crystal; symmetry; case; functional; remark; result
Dy1 Ni1 Sb2; P4/nmm, no. 129; -; HSE; -; "electronic density of states near the Fermi level (within about 0.2 eV) 0.422 states/eV per atom; spin polarisation of the electronic states near the Fermi level -8.32 %; maximum spin magnetic moment on a single atom 5.057 μB"
Ir2 La3 Pt1 Sn3; P6̄2m, no. 189; -; HSE12s; -; electronic density of states near the Fermi level (within about 0.2 eV) 0.407 states/eV per atom
V2GeO6; C2/m; -; GGA-PBEsol; -; "electronic density of states near the Fermi level (within about 0.2 eV) 0.616 states/eV per atom; spin polarisation of the electronic states near the Fermi level 98.82 %; polycrystalline shear modulus in the Voigt-Reuss-Hill approximation 55.28 GPa; polycrystalline Young's modulus (Hill) 146.1 GPa; maximum spin magnetic moment on a single atom 0.836 μB; polycrystalline Poisson's ratio ν (Hill average) 0.321"
TiAl5; C2/m; (010) surface, 17.1 Å film; GGA-PBEsol; -; electronic density of states near the Fermi level (within about 0.2 eV) 0.590 states/eV per atom
Cu4 Ga1 Pt1; P3̄m1, no. 164; (112̄0) facet, 4.1 Å film; GGA-PBEsol; doubtful: the k-mesh, or the interpolation on it, may be too coarse; electronic density of states near the Fermi level (within about 0.2 eV) 0.523 states/eV per atom
Mg5PdCu4; P4/mmm; (110) surface, 6.6 Å film; r2SCAN+SOC; -; electronic density of states near the Fermi level (within about 0.2 eV) 0.368 states/eV per atom
Ti2CAs; R-3m; (11-20) surface, 7.9 Å film; DFT-LDA; -; electronic density of states near the Fermi level (within about 0.2 eV) 0.405 states/eV per atom
C1 Fe2; -; (010)-cut slab, about 10 Å thick, with Mn for the outermost Fe; HSE; -; "electronic density of states near the Fermi level (within about 0.2 eV) 0.156 states/eV per atom; spin polarisation of the electronic states near the Fermi level -7.11 %; maximum spin magnetic moment on a single atom 3.853 μB"
Ta2Ru; P4/mmm; (101) surface, 12.1 Å film; AM05; -; electronic density of states near the Fermi level (within about 0.2 eV) 0.948 states/eV per atom
Ge2 Ti3; P4/mbm, no. 127; (100) facet, 13.5 Å film; r²SCAN; -; electronic density of states near the Fermi level (within about 0.2 eV) 0.948 states/eV per atom
Au3 Cu2; -; (001)-cut slab, about 13 Å thick ({111} on the underlying tetragonal axes), with Pd for the outermost Au; r²SCAN; -; electronic density of states near the Fermi level (within about 0.2 eV) 0.287 states/eV per atom
Ir1 Y3; Pnma, no. 62; (010) facet, 9.2 Å film; r2SCAN+SOC; -; electronic density of states near the Fermi level (within about 0.2 eV) 1.246 states/eV per atom
Mo2 V7 W2; C2/m, no. 12; (100) facet, 16.2 Å film; r2SCAN+SOC; -; electronic density of states near the Fermi level (within about 0.2 eV) 1.036 states/eV per atom
In1 Ta3; P4/mmm, no. 123; (110) facet, 12.1 Å film; SG4; -; electronic density of states near the Fermi level (within about 0.2 eV) 0.721 states/eV per atom
V8Pt; I4/mmm; (101) surface, 11.4 Å film; GAM; -; electronic density of states near the Fermi level (within about 0.2 eV) 1.188 states/eV per atom
CrMoAs2; Pmc21; (010) surface, 18.7 Å film; HSE; -; electronic density of states near the Fermi level (within about 0.2 eV) 0.410 states/eV per atom
Co4 Fe3; -; (001)-cut slab, about 10 Å thick ({100} on the underlying cubic axes), with Ni for the outermost Co; HSE; doubtful: the cells may be in different spin or electronic states, so their differences needn't come from the stated change; "electronic density of states near the Fermi level (within about 0.2 eV) 0.210 states/eV per atom; spin polarisation of the electronic states near the Fermi level 16.74 %; maximum spin magnetic moment on a single atom 3.386 μB"
Ba1 In2 Ir1 Pd1; P4/nmm, no. 129; (100) facet, 7.0 Å film; r2SCAN+SOC; -; electronic density of states near the Fermi level (within about 0.2 eV) 0.656 states/eV per atom
Au1 Cu1 Pd3; C2/c, no. 15; (001) facet, 4.5 Å film; LDA (VWN); -; electronic density of states near the Fermi level (within about 0.2 eV) 1.584 states/eV per atom
Au2 Ga1 Zr1; Fm3̄m, no. 225; (110) facet, 7.0 Å film; r²SCAN; doubtful; electronic density of states near the Fermi level (within about 0.2 eV) 0.635 states/eV per atom
Hf1 Pt2 Sc1 Sr1; -; (100)-cut slab, about 9 Å thick, with Ir for the outermost Pt; GGA-PBEsol; -; electronic density of states near the Fermi level (within about 0.2 eV) 0.813 states/eV per atom
Al5 Co2 Ni1; I4mm, no. 107; (100) facet, 7.9 Å film; HSE12; -; electronic density of states near the Fermi level (within about 0.2 eV) 0.266 states/eV per atom
Al1 Cr1; -; (110)-cut slab, about 11 Å thick, with In for the outermost Al; GGA-PBEsol; doubtful; "electronic density of states near the Fermi level (within about 0.2 eV) 0.801 states/eV per atom; spin polarisation of the electronic states near the Fermi level 1.88 %; maximum spin magnetic moment on a single atom 2.151 μB"
Ge2 Pd1 Pt3; Pmc2₁, no. 26; (110) facet, 9.9 Å film; r2SCAN+SOC; -; electronic density of states near the Fermi level (within about 0.2 eV) 0.351 states/eV per atom